Task: estimate the HSE result for a substitutional Cr impurity at the Nb site in ferroelectric NbLiO3 in R3c, rhombohedral (remark: a charge may not be stable; this method missed its lab check on levels).
Answer: classical electron capture barrier ΔEb (initial charge -1) 0.36 eV